DFT results

With r2SCAN shifted to the HSE06 gap, we obtain for TiCrFeAl [F4̄3m] a coefficient of direct absorption for 589 nm light of 4.5 per μm and a limiting efficiency of a 0.5-micrometre-thick solar cell based on the direct absorption spectrum of 13.1 %.
Calculations on cesium silver antimony bromide double perovskite with r2SCAN+rVV10 shifted to the HSE06 gap yield a coefficient of direct absorption for 589 nm light of 0.00 per μm and a limiting efficiency of a 0.5-micrometre-thick solar cell based on the direct absorption spectrum of 4.5 %.
With r2SCAN shifted to the HSE06 gap, we obtain for WN2 [Fd-3m] a coefficient of direct absorption for 589 nm light of 15 per μm and a limiting efficiency of a 0.5-micrometre-thick solar cell based on the direct absorption spectrum of 32.8 %.
With r2SCAN shifted to the HSE06 gap, we obtain for BaCaZnSn [F4̄3m] a coefficient of direct absorption for 589 nm light of 63 per μm and a limiting efficiency of a 0.5-micrometre-thick solar cell based on the direct absorption spectrum of 4.0 %.